[PET-MAD-S 1.6+D3(BJ) (machine-learned potential)] ordered Sn₀.₅Ge₀.₅Si₂N₄ (No. 6), [100] axis strained uniaxially by -0.5%: volume = 11.5 Å³/atom